| Formula | Space group | Theory | Remark | Alloy formation enthalpy from the Cmmm parent compounds VSnO₄ and TiSnO₄ [meV/atom] |
|---|---|---|---|---|
| TiVSn₂O₈ | Immm, #71 | AM05 | doubtful: it includes the strain energy of another functional's geometry | 6.423 |